Compound  Case  Theory  Remark  d_max(Mo-P) within the adsorbate [angstrom]  d_max(F-P) within the adsorbate [angstrom]
Mo(PF3)6 adsorbed on Si-terminated tetragonal MoSi2(112) precovered with 1.8 PF3 per nm²  1.65 nm² cell  rev-vdW-DF2  the layer rearranges into a lower form than its reference  2.38  1.58